Computed values

At the r²SCAN with HSE06 band edges level, Ti vacancy in Rb2Cu2TiS4 (space group P42/mcm) (in the growth that favours it most) (remark: further charges may be stable) shows a formation energy with Fermi level at valence band top (charge -4) of 10.63 eV.
According to r²SCAN, the (111) surface of Fe2RhPt (space group P4/mmm) (ending in Fe2RhPt over Fe2RhPt) has an outer atoms move out from slab middle (Rh) of -0.08 Å, an outer atoms move out from slab middle (Pt) of -0.04 Å and an outer atoms move out from slab middle (Fe) of 0.01 Å.
At the r²SCAN level, the (11-20) trigonal Ag5Pb2O6 surface (space group P-31m, #162) (terminated by Ag (out of Ag3Pb2) over 2 O and, on the other side, terminated by O over Ag2Pb2 (out of Ag3Pb2) and O) shows a mean surface energy of 0.56 J/m² and a mean tensile surface stress averaged over directions of 0.7 N/m.
According to r²SCAN, the (100) cubic Mo2Cu3Ga8 surface (space group I-43d, #220) (terminated by 4 Cu over Mo2Cu and, on the other side, terminated by Mo2Cu over 4 Ga) has a mean surface energy of 1.69 J/m² and a mean tensile surface stress averaged over directions of 0.5 N/m.